{"formula": "ScSb", "sg": "P63/mmc", "case": "(11-20) surface, 6.1 Å film", "xc": "hybrid DFT (HSE06)", "remark": "doubtful: this k-mesh is coarse for a metal", "electron affinity (EA) [eV]": 4.1}
{"formula": "SnZrTe4", "sg": "Cmc21", "case": "free-standing 2D crystal, layer count 1", "xc": "HSE06+D3(BJ)", "electron affinity (EA) [eV]": 3.8}
{"formula": "Cd2Pb2S3Te (010)", "sg": "Cm", "case": "10.2 Å thin film", "xc": "HSEsol+SOC", "electron affinity (EA) [eV]": 3.9}
{"formula": "tricalcium aluminate (101)", "sg": "I4/mmm", "case": "7.2 Å thin film", "xc": "hybrid DFT (HSE06)", "electron affinity (EA) [eV]": 1.7}
{"formula": "Ce2O2S (11-20)", "sg": "P-3m1", "case": "3.9 Å thin film", "xc": "MS0", "electron affinity (EA) [eV]": 1.7}
{"formula": "ordered Ba0.5Ca1.5Ge (110)", "sg": "Pmc21", "case": "8.6 Å thin film", "xc": "rev-vdW-DF2", "electron affinity (EA) [eV]": 2.5}
{"formula": "In4RbI5", "case": "(100) slab, roughly 11 Å in thickness, a {310} face of the cubic parent, outermost indium substituted with lithium", "xc": "DFT (PBEsol)", "electron affinity (EA) [eV]": 2.8}
{"formula": "InCdAgSe3 (010)", "sg": "Cm", "case": "8.5 Å thin film", "xc": "hybrid DFT (HSE06)", "electron affinity (EA) [eV]": 4.2}